Computed values

rVV10 predicts that a P_{Se} center (site 1 of 4) in 4H(a)-tantalum diselenide (on 1 of 24 sublattice sites) has a ΔE_sub of 1.18 eV.
r²SCAN gives a Cu_{Mg} center in MgIn2GeN4 [I-42m, tetragonal] (on 1 of 5 sublattice sites) a ΔE_sub of 3.57 eV.
PBEsol gives a Ta_{Ti} center in CaTiGeO5 [C2/c, monoclinic] (on 1 of 4 sublattice sites) a ΔE_sub of 1.22 eV.
MACE-MPA-0 (machine-learned potential) gives a Zn_{Al} center in Au5Al2 [P-1, triclinic] (on 1 of 8 sublattice sites) a ΔE_sub of 0.44 eV.
HSE06 predicts that a Ge_{Sn} center in Cu3Sn [P6_3/mmc, hexagonal] (on 1 of 6 sublattice sites) has a ΔE_sub of 0.22 eV.
PBEsol predicts that a Sb_{Al} center in CsCl-type rhodium aluminide (on 1 of 16 sublattice sites) has a ΔE_sub of 3.00 eV.
SevenNet-l3i5 (machine-learned potential) predicts that a Hf_{V} center (next to 8 V) in V8Rh [I4/mmm, tetragonal] (on 1 of 24 sublattice sites) has a ΔE_sub of 0.14 eV.
vdW-DF2 predicts that an Al_{Ni} center in Co2NiAg [P4/mmm, tetragonal] (on 1 of 8 sublattice sites) (remark: doubtful: it includes the strain energy of another functional's geometry) has a ΔE_sub of -1.05 eV.
HSE06 gives a Mg_{Al} center (site 1 of 2) in D022 tantalum trialuminide (on 1 of 27 sublattice sites) a ΔE_sub of 0.93 eV.
MACE-MPA-0 (machine-learned potential) predicts that a Te_{Mg} center (4-fold site) in magnesium orthosilicate (Mg2SiO4) [Cmc2_1, orthorhombic] (on 1 of 20 sublattice sites) has a ΔE_sub of 8.25 eV.
vdW-DF-cx predicts that a Pd_{Ni} center in NiAlGe [F-43m, cubic] (on 1 of 8 sublattice sites) (remark: doubtful: it includes the strain energy of another functional's geometry) has a ΔE_sub of -0.03 eV.
r2SCAN+D3(BJ)-ATM predicts that P substituting for S (site 4 of 4) in TaW3S8 [Imm2] (1 in 16) (remark: doubtful: it includes the strain energy of another functional's geometry) has a ΔE_sub of 2.10 eV.
vdW-DF gives Ti substituting for Zn in zinc-blende ZnS [F-43m] (1 in 16) (remark: doubtful: it includes the strain energy of another functional's geometry) a ΔE_sub of 0.02 eV.
optB88-vdW predicts that Pd substituting for V in D022 VAl3 [I4/mmm] (1 in 9) (remark: doubtful: it includes the strain energy of another functional's geometry) has a ΔE_sub of 0.07 eV.
HSE06+D3(BJ) predicts that a Bi_{Te} center (site 3 of 4) in HfSnTe4 [P3m1, trigonal] (on 1 of 16 sublattice sites) (remark: doubtful: it includes the strain energy of another functional's geometry) has a ΔE_sub of 1.83 eV.
r²SCAN gives a Si_{As} center in NaMgAsO4 [I-4, tetragonal] (on 1 of 5 sublattice sites) a ΔE_sub of -2.08 eV.
r²SCAN gives Cd substituting for In in Pt9ZnIn2 [P4/mmm] (1 in 4) a ΔE_sub of 0.78 eV.
HSE06+D3(BJ) gives a S_{Cl} center in Hg3As2Cl2 [P-1, triclinic] (on 1 of 10 sublattice sites) (remark: doubtful) a ΔE_sub of 1.27 eV.
TM gives a Zn_{Al} center (next to 3 As and 1 P) in Ga5Al3P6As2 [Cm, monoclinic] (on 1 of 6 sublattice sites) (remark: doubtful: it includes the strain energy of another functional's geometry) a ΔE_sub of 1.23 eV.
GAM gives Si substituting for Cu in infinite-layer SrCuO2 [P4/mmm] (1 in 8) (remark: doubtful: it includes the strain energy of another functional's geometry) a ΔE_sub of -6.28 eV.
LAK predicts that a Pt_{Fe} center in BaFe2Al9 [P6/mmm, hexagonal] (on 1 of 4 sublattice sites) (remark: doubtful: it includes the strain energy of another functional's geometry) has a ΔE_sub of -3.00 eV.
r²SCAN gives a Hf_{Ca} center (9-fold site) in Ca3Ni2Ga3 [P2_1/m, monoclinic] (on 1 of 12 sublattice sites) a ΔE_sub of 0.22 eV.
LDA gives Ga substituting for Cd (site 1 of 2) in Mg2CdZnO4 [Pm] (1 in 4) (remark: doubtful: it includes the strain energy of another functional's geometry) a ΔE_sub of -1.42 eV.
HSE06 predicts that an Al_{Sn} center in AuInSn [P4_2/mmc, tetragonal] (on 1 of 8 sublattice sites) (remark: doubtful) has a ΔE_sub of -0.20 eV.